{"compound": "amorphous InGaZnO4", "system": "In atom (bonded to 5 O; to 4 O without the defect; 2.20 Å from the defect) at an O vacancy (charge +2; the missing O was bonded to 3 In and 1 Zn; nearest metals In at 2.2 Å, In at 2.4 Å, Zn at 2.5 Å, In at 2.5 Å and Zn at 3.1 Å)", "method": "r2SCAN", "remark": "such values missed their lab check, which had only other elements; a learned potential made the glass", "quadrupole coupling C_Q of ¹¹⁵In [MHz]": 253, "field-gradient asymmetry η": 0.74}
{"compound": "I loss from SiI3CH3* to give SiI2CH3* and I* on the Si-terminated (210) facet of TiSi (axis convention b < c < a)", "method": "harmonic transition-state theory on r²SCAN+rVV10//rev-vdW-DF2", "remark": "the same calculation in rev-vdW-DF2 missed its lab check on barriers; an adsorbate has partly split; the saddle is mainly another motion than the bond's breaking", "log10 of the forward rate constant in s⁻¹ (200 °C)": 12.0, "log10 of the forward rate constant in s⁻¹ (300 °C)": 12.0, "log10 of the forward rate constant in s⁻¹ (400 °C)": 12.1}
{"compound": "aqueous cleavage of the Ti-N bond of Ti(OH)3-NHTi(OH)3 (a cluster model of the oxidised surface of a nitride of Ti) by acetic acid", "system": "3 extra explicit H2O, [etchant] = 1 M, incoming ligand coordinates to the metal first", "method": "LC-ωPBE-D3(BJ)/SMD//B3LYP-D4", "remark": "this method missed its lab check; the change with temperature is unreliable; a lower path may exist; the metal has fewer neighbors than in many solids, so may react far more easily than its film; the metal may hold too few waters; ωB97M-V's barriers on metals are below measured ones; forms with a further bridge, which can be much lower, were left out", "log10 of the Eyring rate per bond in s⁻¹ (80 °C, 1 mol/L of etchant)": 9.3}
{"compound": "α-cristobalite SiO2(101) with a single-silanol density of 4.9 nm⁻²", "system": "reaction O-SiH2(NEt2)* + NH2 → O-SiH(NEt2)* + NH3 (hydrogen abstraction by a radical; following O-H* + SiH2(NEt2)2 → O-SiH2(NEt2)* + HNEt2; the grafted Si is bonded to one O of the surface), 1.63 nm² surface cell", "method": "transition-state theory on HSE06-D3(BJ)//r²SCAN+rVV10 with a CCSD(T) cluster correction", "remark": "not checked against measurements; depends by tenths of an eV on whether the radical is hydrogen-bonded; depends on whether the radical takes a hydrogen bond", "log10 of the rate of crossing the barrier in s⁻¹ (from the gas at 1 Torr, per free site, 100 °C)": 2.2, "log10 of the rate of crossing the barrier in s⁻¹ (from the gas at 1 Torr, per free site, 200 °C)": 2.2, "log10 of the rate of crossing the barrier in s⁻¹ (from the gas at 1 Torr, per free site, 300 °C)": 2.2, "log10 of the rate of crossing the barrier in s⁻¹ (from the gas at 1 Torr, per free site, 400 °C)": 2.2, "log10 of the rate constant of crossing the barrier in s⁻¹ (from the adsorbed state, 100 °C)": 8.5, "log10 of the rate constant of crossing the barrier in s⁻¹ (from the adsorbed state, 200 °C)": 9.2}
{"compound": "bare Si(001)-2×1 surface with one As atom occupying the closest equivalent top-layer position that has no bond to the site", "system": "reaction SiH4(g) → SiH3* + H* (dissociative adsorption) at the two atoms of one dimer (bare Si and bare Si), surface cell area 2.36 nm²", "method": "RPBE//r²SCAN+rVV10", "remark": "not checked against measurements", "adsorption energy before reaction (negative if bound) [eV]": 0.16, "reaction energy (from the separated reactants to the product) [eV]": -1.75}
{"compound": "the gas-phase reaction MoOBr3 + SiH4 → Mo(O)HBr2 + SiH3Br", "method": "PBE0-D3(BJ)", "remark": "not checked against measurements", "activation enthalpy at 298 K (one step, from separated reactants) [kJ/mol]": 42.9, "activation entropy at 298 K and 1 bar (one step, from separated reactants) [J/(mol K)]": -152}
{"compound": "gaseous InH(NH2)2", "system": "name: diamidohydridoindium", "method": "ωB97M-V//ωB97X-D3(BJ)", "N 2p share of the orbital emptied by vertical ionization [%]": 98, "root-mean-square radius of the orbital emptied by vertical ionization [Å]": 2.0}
{"compound": "extra O atom at an interstitial site near the SiO2/Si3N4 interface", "system": "1.9 Å into the amorphous SiO2 from interface 1, bonded to 2 Si at charge +2, bonded to 2 Si at charge -2, Fermi level at the VBM of amorphous Si3N4, against O2 molecules", "method": "r2SCAN", "remark": "one site in one model; includes a wider rearrangement of the stack; the defect moves or rebonds away from this site; not checked against measurements", "formation energy (charge 0) [eV]": -0.90}
{"compound": "La7Ni3", "space_group": "No. 186", "system": "cell and coordinates from the r²SCAN meta-GGA", "method": "r²SCAN+SOC", "ballistic conductance per area (across the (0001) plane) [×10¹⁵ S/m²]": 0.277, "ballistic conductance per area (across the (10-10) plane) [×10¹⁵ S/m²]": 0.208, "ballistic conductance per area (across the (11-20) plane) [×10¹⁵ S/m²]": 0.211, "ballistic conductance per area (across the (10-11) plane) [×10¹⁵ S/m²]": 0.254}
{"compound": "(111)-oriented CaF2 surface", "system": "ligand transfer F* + Si(CH3)4 → CH3* + SiF(CH3)3, which hands CH3 to a top Ca atom (originally bonded to 7 F), surface unit cell of 1.52 nm²", "method": "r²SCAN+rVV10", "length of the new C-Ca bond in the product [Å]": 2.71}
{"compound": "amorphous Si4O5N2", "system": "reaction Si-O + H2O → Si-OH + H-O of one molecule with one Si-O bond, at one 1.62 Å bond picked as typical, with the attacked Si bonded to 3 O and 1 N, and the leaving O to 2 Si at an angle of 124° to the bond, before the molecule comes", "method": "r²SCAN+rVV10", "remark": "a learned potential made the glass", "Bader charge of the attacked Si [e]": 3.23, "Bader charge of the leaving O [e]": -1.63}
{"compound": "the gas-phase ion-pair formation e⁻ + AsHF2 → AsF2⁺ + H⁻ + e⁻", "method": "PBE0-D3(BJ)//ωB97X-D3(BJ)", "remark": "not checked against measurements", "thermochemical threshold energy at 0 K [eV]": 11.31}
{"compound": "gaseous Ti(MeCp)I3⁻", "system": "doublet, anion of: triiodo(methylcyclopentadienyl)titanium", "method": "ωB97X-D3(BJ)", "Hirshfeld charge on the Ti atom [e]": 0.18, "Hirshfeld charge on the methylcyclopentadienyl ligand [e]": -0.21, "least positive Hirshfeld charge on one I atom [e]": -0.34, "most positive Hirshfeld charge on one I atom [e]": -0.32, "Hirshfeld spin population on the Ti atom": 0.86, "Hirshfeld spin population on the methylcyclopentadienyl ligand": 0.04}
{"compound": "HfZrO4", "space_group": "No. 7", "system": "Cu_Hf defect, polar orthorhombic phase, Hf and Zr in alternate (001) planes, charge -3, atom: O with 2 Zr at 2.05 to 2.17 Å and 1 Hf at 2.07 Å, 3.1 Å from the defect", "method": "HSE06 ΔSCF on r²SCAN geometries", "remark": "such values missed their lab check", "core-level O 1s binding-energy shift (relative to the same site in the perfect crystal) [eV]": -1.20, "core-level O 1s binding-energy shift (relative to the mean over O's sites in the perfect crystal) [eV]": -0.96}
{"compound": "gas-phase reaction SnH3(tBu) → SnH3 + tBu", "method": "ωB97M(2)//PBE0-D3(BJ)", "bond dissociation enthalpy at 298 K [kJ/mol]": 254.4}
{"compound": "sapphire (Al2O3)", "system": "Fe_i defect, q = +2, without phonon-carrier scattering, orientational average", "method": "PBEsol (partly with r²SCAN force constants) + T-matrix and Boltzmann transport", "remark": "the same calculation in r2SCAN missed its lab check on dopants that give free carriers; the defect's scattering is probably a little low", "lattice thermal conductivity at 300 K (1e17 defects/cm³) [W/(m K)]": 36.5, "lattice thermal conductivity at 300 K (1e18 defects/cm³) [W/(m K)]": 36.3, "lattice thermal conductivity at 300 K (1e19 defects/cm³) [W/(m K)]": 35.3, "lattice thermal conductivity at 300 K (1e20 defects/cm³) [W/(m K)]": 28.8, "lattice thermal conductivity at 300 K (1e21 defects/cm³) [W/(m K)]": 15.4}
{"compound": "gaseous CH4", "system": "10 Pa in a N2 background of 100 Pa", "method": "unimolecular rate theory on PBE0-D3(BJ)", "remark": "the same calculation in ωB97M-V missed its lab check on main-group rates", "log10 of an upper bound on the total one-step unimolecular decomposition rate in s⁻¹ (100 °C)": -46.3, "log10 of an upper bound on the total one-step unimolecular decomposition rate in s⁻¹ (200 °C)": -33.9, "log10 of an upper bound on the total one-step unimolecular decomposition rate in s⁻¹ (300 °C)": -25.8, "log10 of an upper bound on the total one-step unimolecular decomposition rate in s⁻¹ (400 °C)": -20.1}
{"compound": "MgO", "space_group": "No. 225", "system": "N_O–Na_Mg complex, charge +3, C1 symmetry, local vibrational mode: the highest of 3", "method": "r2SCAN", "remark": "its lab check passed, but had no case like this", "harmonic wavenumber [cm-1]": 988, "harmonic wavenumber (¹⁵N in place of ¹⁴N at the defect's N) [cm-1]": 969}
{"compound": "step SiCH3(ad) + H(ad) → CH4(ad) + Si(ad) on the Si termination of PtSi(011) in the b < a < c cell setting", "method": "harmonic transition-state theory on RPBE//rev-vdW-DF2", "log10 of the forward rate constant in s⁻¹ (200 °C, per site at unit coverages)": -8.7, "log10 of the forward rate constant in s⁻¹ (300 °C, per site at unit coverages)": -4.9, "log10 of the forward rate constant in s⁻¹ (400 °C, per site at unit coverages)": -2.3, "log10 of the backward rate constant in s⁻¹ (300 °C, per site at unit coverages)": -2.4}
{"compound": "4H-SiC", "system": "As_Si–N_C complex, 4H polytype, charge +1, spin 1/2, on the hexagonal site of C and the quasi-cubic site of Si, about Cs symmetry, nucleus: Si with 4 C at 1.86 to 1.89 Å, 3.02 Å from the atom with the most spin, mean of 2 alike", "method": "r²SCAN on HSE06 geometries", "remark": "the isotropic part lacks core polarization", "isotropic ²⁹Si hyperfine coupling a [MHz]": -31.4, "axial ²⁹Si hyperfine coupling b (A∥ = a + 2b) [MHz]": -2.14}
{"compound": "In-Ga-Zn oxide (amorphous, 3:1:2 metal atomic ratio)", "system": "O atom (neighbours Zn at 1.98 Å (which has 5 O), In at 2.06 Å (5 O), In at 2.18 Å (5 O); 3.78 Å from the defect) at an O vacancy holding one H (charge -1; as H on metal; the missing O was bonded to 3 In; nearest metals In at 1.5 Å, In at 2.2 Å, Ga at 2.5 Å, In at 2.7 Å and In at 3.5 Å)", "method": "r²SCAN ΔSCF", "remark": "not checked against measurements; a learned potential made the glass; it may ionize in a larger cell; metals trap two of the electrons, and in HSE06 such forms are almost never as stable as charge +1; includes a lasting rearrangement of the glass; without the cell's charged background, about 0.2 eV higher per unit of positive charge", "core-level O 1s binding-energy shift (relative to its element's mean in the defect-free film) [eV]": -0.89}
{"compound": "wurtzite ZnO", "space_group": "No. 186", "system": "Si_Zn–V_Zn complex, charge +1, spin 1/2, about C1 symmetry, nucleus: Zn with 4 O at 1.97 to 1.98 Å, 3.56 Å from the atom with the most spin", "method": "DD-PBE0 on HSE06 geometries", "net spin on the atom (in its Voronoi cell) [electrons]": -0.001}
{"compound": "wz-Al0.75Sc0.25N with a cation-site Y concentration of 8.33%", "system": "(0001) epitaxial film, biaxial strain of +1%, alloy modelled by one Al32Sc12Y4N48 SQS, spatially uniform P reversal passing through hexagonal BN-like layers", "method": "PBEsol", "remark": "not checked against measurements", "switching barrier [meV per formula unit]": 171.8, "energy of the reversed state relative to the start, with the dopants left in place [meV per formula unit]": 12.4}
{"compound": "bare WC(0001), ending in W", "system": "etch step HF(g) → F (on 1 W) + H (on 3 W) (HF breaking its H-F bond), surface unit cell of 0.88 nm²", "method": "r²SCAN+rVV10", "zero-point correction to the activation barrier (from the adsorbed state) [eV]": -0.12, "zero-point correction to the transition-state energy (relative to the separated reactants) [eV]": -0.09, "zero-point correction to the adsorption energy before reaction [eV]": 0.02, "zero-point correction to the reaction energy (from the separated reactants to the product) [eV]": -0.01}